r2SCAN+D3(BJ) predicts that a freestanding sheet of ordered SnTe<sub>0.25</sub>S<sub>1.75</sub> [P3m1] (1 layer) has a heat of formation of -0.45 eV per atom.

SCAN+rVV10 gives Be2 Hg9 Mg1 S6 Te6 [Cm] (remark: doubtful: it includes the strain energy of another functional's geometry) a heat of formation of -0.30 eV per atom.

PET-MAD-S 1.6 (machine-learned potential) predicts that Cd2 Cu3 Mg1 Y3 [Amm2] has a heat of formation of -0.31 eV per atom.

r²SCAN predicts that C6 Cr1 Mo2 Nb3 [C2/m] (remark: doubtful: it includes the strain energy of another functional's geometry) has a heat of formation of -0.06 eV per atom.

AM05 predicts that Ba2YInAg2S2Se4 [C2/m] (remark: doubtful: it includes the strain energy of another functional's geometry) has a heat of formation of -1.24 eV per atom.

GAM gives Ni3InAl2 [P4/mmm] (remark: doubtful: it includes the strain energy of another functional's geometry) a heat of formation of -0.50 eV per atom.

PET-MAD-S 1.6 (machine-learned potential) gives Al4 As6 Bi1 Ga4 Sb1 [Pm] a heat of formation of -0.38 eV per atom.

OFR2 gives Al5 Au1 Ru4 [P4/mmm] (remark: doubtful: it includes the strain energy of another functional's geometry) a heat of formation of -0.62 eV per atom.